rev-vdW-DF2 gives single-atom F adsorbate on the mixed Al+Ru termination of RuAl(110) a nearest-neighbour F_ads–Al_surf distance of 1.96 angstrom.